Crystal & Symmetry & Case & Theory & Remark & Result \\
\hline
thermal ALD cycle WOF4 / purge / H2O / purge for W on W(110) & - & doses: 10 Pa for 2 s then 100 Pa for 10 s, with 5 s purges & a mean-field microkinetic model on RPBE//rev-vdW-DF2 (worse than guessing on published processes) & this model missed its lab check; saturation is unsure, as dense layers rebuild the surface; no growth of W, with solid W17O47 favoured; that may be false, as this functional puts deposition too far uphill & net W GPC at 300 °C 0.00 atoms/nm²; net W GPC at 400 °C 0.00 atoms/nm² \\
β-silicon nitride & - & Re_Si, charge +2, spin 1/2, about Cs symmetry, nucleus: Si with 4 N at 1.70 to 1.80 Å, 3.09 Å from the atom with the most spin, mean of 2 alike & DD-PBE0 on HSE06 geometries & - & net unpaired spin inside the atomic Voronoi polyhedron 0.009 electrons \\
bare bixbyite In2O3(111) & - & N atom (bonded to 2 C and Si, and to In of the surface) of intact adsorbed SiMe3(NMe2), coverage 0.56 per nm² & r2SCAN ΔSCF on r2SCAN+rVV10 geometries & its lab check passed, but had no case like this & N 1s core-level binding energy (CLBE, from the surface's pre-adsorption vacuum level, aligned to one measured peak) 404.66 eV \\
Ga on Al's site near the interface of amorphous Al2O3 on amorphous InGaZnO4 & - & 2.0 Å into the amorphous Al2O3 from interface 2, at a site bonded to 4 O, Fermi level at the VBM of amorphous InGaZnO4, against α-Ga and fcc Al & HSE06 & one site in one model; a hybrid's energy for a metal is a doubtful reference; not checked against measurements & defect formation energy E_f for q = 0 3.04 eV \\
calcia (CaO) & Fm-3m, No. 225 & in shear on (110) along [1-10], other stresses relaxed & r2SCAN & past the first instability in r2SCAN & E_strain at shear strain γ = 14% 64.8 meV/atom; E_strain at shear strain γ = 17.5% 95.9 meV/atom; E_strain at shear strain γ = 21% 129.9 meV/atom; E_strain at shear strain γ = 24.5% 165.4 meV/atom; E_strain at shear strain γ = 28% 200.9 meV/atom; E_strain at shear strain γ = 31.5% 235.7 meV/atom \\
TaB2 & P6/mmm & In migration by the interstitial mechanism & optB86b-vdW on r2SCAN geometries & not checked against measurements & E_m in the (001) plane 2.24 eV; upper bound on the barrier to 3D long-range migration, E_m 4.92 eV; solution energy at the highest saddle point, relative to bulk In 14.54 eV; energy of the true interstitial relative to the lowest-energy configuration, in which it occupies a host site 0.54 eV; interstitial migration energy E_m along a path that never takes a substitutional site 4.37 eV \\
Rh(111) slab, initially bare, with S surface coverage of 4.0 atoms per square nanometre & - & 0.75 nm² cell & r2SCAN+rVV10 & from a provisional projection; r2SCAN+rVV10's magnetism here may be an artefact & pre-modification mean ICOHP of the Rh-Rh back bonds that survive, at surface Rh that becomes bonded to 1 added S -1.27 eV; final-state average ICOHP of the unbroken back bonds to Rh of surface Rh atoms having 1 added S neighbours -1.15 eV \\
amorphous ternary oxide containing indium and gallium in a mole ratio of 2 to 1 & - & O atom (bonded to 2 In and 1 Ga; 3.88 Å from the defect) at interstitial H (charge +1; as a hydroxyl; nearest metals In at 2.5 Å, In at 2.5 Å, In at 2.6 Å, In at 2.9 Å and Ga at 3.0 Å) & LAK on r2SCAN geometries & such values missed their lab check; a learned potential made the glass & ¹⁷O quadrupolar coupling constant C_Q 5.15 MHz \\
reaction Ti(N(CH3)2)2Cl2* → Ti(N(CH3)2)2Cl* + Cl* on Al-terminated Al3Ti(110) precovered with 7.1 CH3 per nm² & - & 1.4 nm² cell & harmonic transition-state theory on RPBE//rev-vdW-DF2 & an adsorbed state may be short-lived; the layer has a lower arrangement that the search missed; the layer rearranges into a higher form than its reference, and a lower one may exist; the search may have missed a lower arrangement of the layer; the layer is metastable; only an estimate, as no saddle converged; may be too fast, as any rise to the separated fragments isn't counted; the reactant is unbound in this method, so this means little & decadic logarithm of the forward rate coefficient in s⁻¹ at 200 °C -7.2; decadic logarithm of the forward rate coefficient in s⁻¹ at 300 °C -3.9; decadic logarithm of the forward rate coefficient in s⁻¹ at 400 °C -1.6 \\
amorphous multicomponent oxide with In, Ga and Zn cations in a mole ratio of 3:2:1 & - & O atom (neighbours In at 2.09 Å (which has 6 O), In at 2.20 Å (6 O), In at 2.23 Å (6 O), In at 2.53 Å (5 O); 2.5 Å from the defect) at an O vacancy holding two H (charge 0; as two H on metals; the missing O was bonded to 2 In and 1 Ga; nearest metals Ga at 2.0 Å, In at 2.0 Å, In at 2.2 Å, Ga at 3.2 Å and Ga at 3.4 Å) & HSE06 on r2SCAN geometries & such values missed their lab check; a learned potential made the glass & ¹⁷O quadrupolar coupling constant C_Q 3.77 MHz; asymmetry parameter η of the electric field gradient tensor 0.12 \\
amorphous multicomponent oxide with In, Ga and Zn cations in a mole ratio of 1:1:2 & - & O atom (neighbours Ga at 1.88 Å (which has 4 O), Ga at 1.91 Å (3 O), Zn at 2.01 Å (4 O); 5.33 Å from the defect) at an O vacancy holding one H (charge 0; as H on metal; the missing O was bonded to 2 Ga and 1 Zn; nearest metals Ga at 1.5 Å, Zn at 2.0 Å, In at 3.0 Å, Zn at 3.2 Å and Zn at 3.3 Å) & r2SCAN & a learned potential made the glass; this form is never the stable one in HSE06 & N_s↑ − N_s↓ in the atom's PAW sphere 0.011 electrons; p-orbital spin population in the atom's PAW sphere 0.047 electrons \\
F-terminated diamond(100)-(2×1), one F per dimer atom & - & etch step (*C)2(*CF)CF + HF(g) → (*C)2CF2 + *CHF (HF breaking the C-C dimer bond), 1.01 nm² cell & rev-vdW-DF2//r2SCAN+rVV10 & not checked against measurements & E_ads = E(surface + reactant) − E(surface) − E(reactant) -0.08 eV; E_rxn (product minus isolated reactants) 5.61 eV \\
the reaction AlH2* → AlH* + H* on Al/Cu-terminated θ-CuAl2(101) & - & - & rev-vdW-DF2 & - & breaking Al-H bond distance at the TS 2.24 Å; rigid-slab imaginary frequency at the first-order saddle point, given as a positive number 605 cm-1; Bader charge on the adsorbate in the transition state (net) -0.22 e; zero-point energy contribution to the forward activation barrier -0.06 eV \\
Si2H6 on Ni/Si-terminated NiSi(111) with 8.6 preadsorbed CO per nm² & - & 1.16 nm² cell & rev-vdW-DF2 & this method missed its lab check on clean surfaces; the surface itself rearranges & adsorption energy (negative values indicate binding) -0.34 eV \\
diamond cubic Si & Fd-3m & Au on Si's site next to interstitial Cr, in its lowest form at each charge & HSE06 & the spin is unsure & lowest eigenvalue of the elastic dipole tensor in charge state +1, with the Fermi level at the VBM (positive for lattice expansion) 5.5 eV; middle principal elastic dipole moment at charge +1, Fermi level at VBM (sign convention: positive expands the crystal) 5.5 eV; largest principal elastic dipole component, q = +1, Fermi level referenced to and set at the VBM (positive sign for lattice dilation) 9.1 eV \\
the reaction Ir(CH2CHCH2)3* → Ir(CH2CHCH2)2(CH2CHCH)* + H* on Ir(111) precovered with 7.4 O per nm² & - & 1.61 nm² cell & harmonic transition-state theory on optB88-vdW//rev-vdW-DF2 & the same calculation in rev-vdW-DF2 missed its lab check on clean surfaces' barriers; the barrier may be too low, as DFT didn't follow the whole path; any barrier to entering the layer is left out; may be too fast, as any rise to the separated fragments isn't counted & log₁₀ of the reaction probability per gas-surface collision at 300 °C, without blocking by the layer -0.4 \\
N2H4* → 2 NH2* on Cl-precovered Ru(0001) (5.9 Cl/nm²) & - & 1.02 nm² cell & rev-vdW-DF2 & - & length of the breaking N-N bond at the TS 1.99 Å; rigid-slab imaginary frequency at the first-order saddle point, given as a positive number 306 cm-1; Bader charge on the adsorbate in the transition state (net) -0.09 e; zero-point energy contribution to the forward activation barrier -0.12 eV \\
SiC & F-43m & Fe on Si's site at the Si core of the 90° Shockley partial, Burgers vector 1/6⟨112⟩, line along ⟨110⟩, glide plane (111), core structure: glide set, with the double-period reconstruction, one defect per 12.3 Å of line & HSE06 on r2SCAN geometries & not checked against measurements & equilibrium charge state q at the dislocation core for E_F = E_VBM + E_g/2 0.00 e; equilibrium charge state q in the bulk for E_F = E_VBM + E_g/2 -1 e; core-site defect level (+2/+1) above bulk E_v 0.89 eV; core-site defect level (+1/0) above bulk E_v 0.90 eV; core-site defect level (0/-1) above bulk E_v 2.01 eV; ε(+2/+1) − E_VBM in the bulk 0.12 eV \\
GaN(10-10) surface with every topmost Ga capped by one NH2 and every topmost N by one H & - & C atom (in C6H18HfN3; bonded to 3 H and N; one of 6 alike) of the adsorbed product of the step N-H* + Hf(NMe2)4 → N-Hf(NMe2)3* + HNMe2, coverage 1.01 per nm² & r2SCAN+rVV10 & the product may have lower forms & shortest C–H bond length 1.09 Å; longest C-H bond distance 1.10 Å; internuclear distance of the carbon-nitrogen bond 1.45 Å; height above the topmost non-hydrogen atom of the adsorbate-free surface 2.7 Å \\
gaseous TaI & - & name: tantalum monoiodide & G0W0@ωB97X-D3(BJ)//ωB97X-D3(BJ) & not checked against measurements; a ground state's spin is unsure & binding energy of occupied level 7, counted from the highest, with levels of like energy grouped 11.2 eV; binding energy of occupied level 8, counted from the highest, with levels of like energy grouped 20.4 eV \\
bare (110)-oriented molybdenum surface & - & surface Mo atom (bonded to 10 Mo, and to Ti of the adsorbate; level with the adsorbate-free surface's top heavy atom; one of 2 alike) beside the adsorbed product of the step Ti(NMe2)3* → Ti(NMe2)2* + NMe2* (earlier: Ti(NMe2)4 dissociates at its bond to NMe2), coverage 0.89 per nm² & PBEsol ΔSCF on r2SCAN+rVV10 geometries & its lab check passed, but had no case like this; the product may have lower forms & Mo 3d5/2 BE (vs. E_F, one-point calibration to experiment) 227.49 eV; Mo 3d5/2 relative binding energy (substrate line set to zero) -0.41 eV \\
gas-phase dissociation BMe3(thf)⁺ → BMe3⁺ + THF & - & thf: tetrahydrofuran & ωB97M-V//ωB97X-D3(BJ) & not checked against measurements & energy of dissociation at 0 K 2.12 eV \\
gaseous VH(NHMe)3 & - & name: hydridotris(methylamido)vanadium & binary-encounter-Bethe (BEB) theory on G0W0 levels//ωB97X-D3(BJ) & not checked against measurements & total electron-impact ionization cross section Q_ion(8 eV) 0.0152 Å²; total electron-impact ionization cross section Q_ion(10 eV) 0.567 Å²; total electron-impact ionization cross section Q_ion(12 eV) 1.75 Å²; total electron-impact ionization cross section Q_ion(15 eV) 4.08 Å²; total electron-impact ionization cross section Q_ion(20 eV) 8.94 Å²; total electron-impact ionization cross section Q_ion(30 eV) 15.7 Å² \\
Sn-substituted Pca2₁ ZrO2, 6.25% of cation sites & - & (001) film at +2% biaxial strain, one quasi-random Zr30Sn2O64 cell, uniform polarization reversal with oxygen crossing the cation planes, through Pbcm & r2SCAN+rVV10 & not checked against measurements & switching barrier E_b 145.1 meV per formula unit; E_reversed − E_initial (dopants fixed in place) 0.3 meV per formula unit; ½ΔP on switching, c-axis component 74.1 μC/cm² \\